{"formula": "manganese dichloride (MnCl2)", "case": "2D sheet", "xc": "WC", "mh* (harmonic average over directions) [m0]": 1.053, "average in-plane Young's modulus of the sheet [N/m]": 34.10, "largest local magnetic moment (spin contribution) [μB]": 4.618}
{"formula": "GaAl2BN4", "sg": "Pmm2", "xc": "rev-vdW-DF2", "mh* (harmonic average over directions) [m0]": 2.165}
{"formula": "AgBiSeTe", "sg": "R3m", "case": "(11-20) in-plane biaxial strain of +2.4%", "xc": "rSCAN", "mh* (harmonic average over directions) [m0]": 0.308}
{"formula": "GaAlP2", "sg": "P3m1", "xc": "revPBE", "mh* (harmonic average over directions) [m0]": 0.316}
{"formula": "ordered PtSe0.25S1.75", "case": "2D sheet, ε_biax = +0.5% in plane", "xc": "GFN1-xTB (tight binding)", "mh* (harmonic average over directions) [m0]": 1.743, "elastic strain energy [meV/atom]": 0.473, "mean in-plane 2D stress (positive = tensile) [N/m]": 0.389}
{"formula": "ordered ZnSe0.5Te0.5", "sg": "R3m", "xc": "rev-vdW-DF2", "mh* (harmonic average over directions) [m0]": 0.162}
{"formula": "La2Cl3Br3", "sg": "Pm", "case": "+1.8% shear strain between [010] and [001]", "xc": "GGA-PBE", "remark": "doubtful", "mh* (harmonic average over directions) [m0]": 1.074}
{"formula": "ordered Mg0.5Zn0.5O", "sg": "P3m1", "case": "(0001) in-plane biaxial strain of +1%", "xc": "GGA-PBEsol", "remark": "doubtful", "mh* (harmonic average over directions) [m0]": 0.726}